When gaseous BMe2(NHMe) (name: dimethyl(methylamino)borane) is calculated with ωB97M-V without VV10//ωB97X-D3(BJ), the magnitude of the dipole moment is 1.34 D.
We ran rev-vdW-DF2 on gaseous Ru(C8H10O)(acac)2 (C8H10O has SMILES C1=CC2CC=CC(C1)O2) (from the crystal with space group P-1, 2 formula units per primitive cell) and found that its net dipole moment is 3.50 D, its ⟨Ru–O⟩ is 2.075 Å and its ⟨Ru–C⟩ is 2.190 Å.
When gaseous Ge(NEt2)4 is calculated with PBE0-D3(BJ), the magnitude of the dipole moment is 0.34 D, the highest occupied molecular orbital eigenvalue, ε_HOMO is -5.85 eV, the calculated HOMO-LUMO energy gap is 5.64 eV, the zero point energy is 1464.8 kJ mol⁻¹, the standard-state entropy at 298 K is 774 J/(mol K) and the harmonic frequency of the strongest IR band is 3121 cm-1.
When gaseous RuI2 is calculated with PBE0-D3(BJ) (remark: spin-orbit coupling is treated only roughly), the magnitude of the dipole moment is 0.00 D, the highest occupied molecular orbital eigenvalue, ε_HOMO is -7.44 eV, the calculated HOMO-LUMO energy gap is 3.32 eV, the zero point energy is 3.0 kJ mol⁻¹, the standard-state entropy at 298 K is 327 J/(mol K) and the harmonic frequency of the strongest IR band is 275 cm-1.
When gaseous Nb(N(CH3)2)4(SiH3) is calculated with ωB97X-D3(BJ), the permanent electric dipole moment (μ) is 3.54 D.
We ran ωB97X-D3(BJ) on gaseous Mo(OSi(OSiH3)3)Cl4F and found that its permanent electric dipole moment (μ) is 3.18 D.
When gaseous NbO(OtBu)3 is calculated with PBE0-D3(BJ), the magnitude of the dipole moment is 0.47 D, the highest occupied molecular orbital eigenvalue, ε_HOMO is -7.82 eV, the calculated HOMO-LUMO energy gap is 7.54 eV, the zero point energy is 998.4 kJ mol⁻¹, the standard-state entropy at 298 K is 660 J/(mol K) and the harmonic frequency of the strongest IR band is 1009 cm-1.
When gaseous AlCl2F is calculated with ωB97X-D3(BJ), the permanent electric dipole moment (μ) is 0.42 D.
When gaseous [W(NH2)5]2 is calculated with PBE0-D3(BJ) (remark: a ground state's spin is unsure), the magnitude of the dipole moment is 0.04 D, the highest occupied molecular orbital eigenvalue, ε_HOMO is -5.15 eV, the calculated HOMO-LUMO energy gap is 4.01 eV, the zero point energy is 684.1 kJ mol⁻¹, the standard-state entropy at 298 K is 619 J/(mol K) and the harmonic frequency of the strongest IR band is 469 cm-1.
When gaseous GaH3 is calculated with PBE0-D3(BJ), the magnitude of the dipole moment is 0.00 D, the highest occupied molecular orbital eigenvalue, ε_HOMO is -8.59 eV, the calculated HOMO-LUMO energy gap is 6.77 eV, the zero point energy is 49.2 kJ mol⁻¹, the standard-state entropy at 298 K is 218 J/(mol K) and the harmonic frequency of the strongest IR band is 1989 cm-1.
We ran scalar-relativistic r²SCAN on an isolated pair of neutral O and Ga atoms (lowest electronic state found, positive if the Ga end is positive) and found that its dipole moment with the atoms 0.4 Å apart is 2.34 D, its dipole moment with the atoms 0.45 Å apart is 2.97 D, its dipole moment with the atoms 0.5 Å apart is 3.54 D, its dipole moment with the atoms 0.6 Å apart is 4.55 D, its dipole moment with the atoms 0.7 Å apart is -2.61 D and its dipole moment with the atoms 0.8 Å apart is -2.52 D.
When gaseous Sn(OH)(dmamp) (name: (1-dimethylamino-2-methyl-2-propoxo)(hydroxo)tin) is calculated with ωB97M-V without VV10//ωB97X-D3(BJ), the magnitude of the dipole moment is 3.70 D.
When gaseous LaHCl2 is calculated with PBE0-D3(BJ), the magnitude of the dipole moment is 4.15 D, the highest occupied molecular orbital eigenvalue, ε_HOMO is -7.22 eV, the calculated HOMO-LUMO energy gap is 4.90 eV, the zero point energy is 15.7 kJ mol⁻¹, the standard-state entropy at 298 K is 333 J/(mol K) and the harmonic frequency of the strongest IR band is 1386 cm-1.
We ran PBE0-D3(BJ) on gaseous Al(CH2tBu)Cl2 and found that its magnitude of the dipole moment is 2.73 D, its highest occupied molecular orbital eigenvalue, ε_HOMO is -8.17 eV, its calculated HOMO-LUMO energy gap is 7.35 eV, its zero point energy is 399.6 kJ mol⁻¹, its standard-state entropy at 298 K is 441 J/(mol K) and its harmonic frequency of the strongest IR band is 567 cm-1.
When gaseous CuI is calculated with PBE0-D3(BJ), the μ_D is 4.34 D, the orbital energy of the HOMO, ε_HOMO is -6.88 eV, the calculated HOMO–LUMO energy gap is 3.96 eV, the zero-point vibration energy is 1.6 kJ mol⁻¹ and the S_m° (T = 298 K) is 256 J/(mol K).
We ran ωB97M-V without VV10//ωB97X-D3(BJ) on gaseous SnI3 (name: tin triiodide) and found that its magnitude of the dipole moment is 1.11 D.
When gaseous HfCp2(OH) (name: bis(cyclopentadienyl)(hydroxo)hafnium) is calculated with ωB97M-V without VV10//ωB97X-D3(BJ), the magnitude of the dipole moment is 1.29 D.
When gaseous Pt(acac) (name: (acetylacetonato)platinum) is calculated with ωB97M-V without VV10//ωB97X-D3(BJ), the magnitude of the dipole moment is 1.66 D.
When gaseous Y(MeCp)2 (name: bis(methylcyclopentadienyl)yttrium) is calculated with ωB97M-V without VV10//ωB97X-D3(BJ), the magnitude of the dipole moment is 0.35 D.
When gaseous GaH2Cl (name: chlorodihydridogallium) is calculated with ωB97M-V without VV10//ωB97X-D3(BJ), the magnitude of the dipole moment is 2.03 D.
When gaseous Mo(O2CH) (name: (formato)molybdenum) is calculated with ωB97M-V without VV10//ωB97X-D3(BJ), the magnitude of the dipole moment is 2.63 D.
We ran PBE0-D3(BJ) on gaseous ReCp(CO)2(NMe3) and found that its magnitude of the dipole moment is 5.93 D, its highest occupied molecular orbital eigenvalue, ε_HOMO is -5.38 eV, its calculated HOMO-LUMO energy gap is 4.92 eV, its zero point energy is 594.1 kJ mol⁻¹, its standard-state entropy at 298 K is 500 J/(mol K) and its harmonic frequency of the strongest IR band is 1960 cm-1.
We ran ωB97M-V without VV10//ωB97X-D3(BJ) on gaseous AgBr (name: silver monobromide) and found that its magnitude of the dipole moment is 5.88 D.
When gaseous W(OH)2Cl2 is calculated with ωB97X-D3(BJ), the permanent electric dipole moment (μ) is 1.54 D.